DFT results

optB88-vdW predicts that a film with its surfaces parallel to the (101) planes of MgTi2Ir2 (about 11 Å thick (on the ordered crystal's own axes), with Rh for the outermost Ir) has an electronic density of states near the Fermi level (within about 0.2 eV) of 0.758 states/eV per atom.
HSE gives the (100) surface plane of HfTiNi2 (space group P21/m) (14.2 Å film) a calculated Eg of 0.00 eV.